Calculated properties

CHC(C)O adsorbed on the Ru(10-15) surface by rev-vdW-DF2 (remark: this method missed its lab check) -> formation energy relative to CH$_{4}$(g), H$_{2}$O(g) and H$_{2}$(g) 3.08 eV